Within r2SCAN, the (110) tetragonal Al3AuRu2 surface in P4/mmm (film 10.9 angstroms in thickness) is found to have a work function of 4.79 eV.